Calculated properties

According to r²SCAN, sulfur incorporated on the selenium sublattice (3-fold site) in rhombohedral platinum copper selenide (Pt<sub>4</sub>CuSe<sub>8</sub>) (No. 166) (sublattice concentration 1/16) has a lattice constant a of 7.391 Å, a lattice constant c of 17.96 Å, a mean distance from the doped site to its 3 nearest neighbours of 2.421 Å and a change in volume per atom of -0.436 %.

At the MACE-MPA-0 (machine-learned potential) level, Si substituting for C in Ni3C (R-3c) (1 in 8) shows a substitution energy of 0.4 eV.

According to HSE06, monoclinic CaH<sub>2</sub>PbO<sub>2</sub>Br<sub>2</sub> (No. 8) has a calculated smallest direct gap of 4.307 eV.

At the HSE06 level, RbLi2AcBi2(11-20) surface (#164) (slab thickness = 4.9 Å) shows a surface energy of 0.5 J/m².

At the WC level, a (11-20)-oriented surface of hexagonal K<sub>6</sub>AsBi (No. 187) (film 5.9 angstroms in thickness) (remark: doubtful: it includes the strain energy of another functional's geometry) shows a surface energy of 0.2 J/m².

At the r²SCAN level, A15 V<sub>3</sub>Pd shows a density of states within about 0.4 eV of the Fermi level of 1.258 states/eV per atom.

At the BLYP level, a (11-20)-oriented surface of trigonal cadmium cobalt fluoride (CdCo<sub>2</sub>F<sub>6</sub>) (No. 162) (film 10.3 angstroms in thickness) shows an ionization energy of 5.5 eV.

According to PBEsol, niobium incorporated on the tantalum sublattice in trigonal tantalum tungsten nitride (Ta<sub>2</sub>WN<sub>3</sub>) (No. 157) (sublattice concentration 1/12) (remark: doubtful: the cell's symmetry or starting geometry may have kept it from a lower structure) has a density of states within about 0.4 eV of the Fermi level of 0.509 states/eV per atom.